Within PBE, Sr<sub>2</sub>TiPbO<sub>6</sub> (Amm2, No. 38) (at 3 GPa) is found to have a length of lattice vector a of 8.057 Å, a unit-cell edge length b of 5.856 Å, a unit cell dimension c of 5.939 Å, a ρ<sub>calc</sub> of 6.238 g/cc, an average nearest-neighbor distance of 2.072 Å and a smallest first-neighbour distance of strontium of 2.586 Å. Within PW91, WMoIrPt (Pmm2, No. 25) (remark: doubtful: it includes the strain energy of another functional's geometry) is found to have a formation energy of -0.31 eV atom⁻¹.